DFT results

Task: estimate the HSE06-D3(BJ)//r2SCAN+rVV10 result for a neutral Sc atom on Al's site in H-covered AlN(0001) (H on three top atoms in four, 1.00 nm² cell) (remark: r2SCAN+rVV10 missed its lab check; includes a rearrangement of the surface).
Answer: segregation energy to a covered site of the outermost atomic layer from the fifth (negative values favor segregation) -1.05 eV, threefold-site surface segregation energy relative to the fifth atomic layer (negative if favorable) -1.03 eV and segregation energy from the fifth to the third atomic layer (negative if favorable) 0.15 eV